Simulation summary

At the HSE06 level, CoPb2I6 in C2/m shows a largest single-site spin moment (m_max) of 2.633 Bohr magnetons.